Simulation summary

We ran r²SCAN+U on Ra3Mo2O9 [R-3m] and found that its G-modulus is 51 GPa and its Young modulus is 130 GPa.
When SiO2 [Ia-3d, no. 230] is calculated with r2SCAN, the G-modulus is 31 GPa and the Young modulus is 82 GPa. In the lab, SiO2 (amorphous, fused silica) shows a Young's modulus of 72 GPa (298 K). In the lab, SiO2 (amorphous, vitreous) shows a shear modulus of 31 GPa (298 K).
We ran r²SCAN+rVV10 on CsLi2I3 [Cmcm, no. 63] and found that its G-modulus is 8 GPa and its Young modulus is 21 GPa.
We ran r2SCAN on LaMnTi2O6 [P42/nmc, no. 137] and found that its G-modulus is 95 GPa and its Young modulus is 245 GPa.
When FeNiBeSi [F-43m, no. 216] is calculated with r2SCAN, the G-modulus is 117 GPa and the Young modulus is 293 GPa.
When Sc5Ge2S3 [C2/m, no. 12] is calculated with r2SCAN, the G-modulus is 64 GPa and the Young modulus is 155 GPa.
We ran r²SCAN+rVV10 on Ac3MgIr [Pnma, no. 62] and found that its G-modulus is 13 GPa and its Young modulus is 34 GPa.
We ran r2SCAN on Ca2Ag3AuZr2O8 [P2] and found that its G-modulus is 32 GPa and its Young modulus is 87 GPa.
When K2Sc12Ge3PS11 [C2, no. 5] is calculated with r2SCAN, the G-modulus is 39 GPa and the Young modulus is 96 GPa.
We ran r²SCAN+U on MnV2O7 [Pa-3, no. 205] and found that its G-modulus is 37 GPa and its Young modulus is 86 GPa.
When La3GeTe2 [I4/mmm] is calculated with r²SCAN+rVV10, the G-modulus is 31 GPa and the Young modulus is 79 GPa.
We ran r2SCAN on Pd9Au2Hg2InSb2 [Amm2] and found that its G-modulus is 36 GPa and its Young modulus is 99 GPa.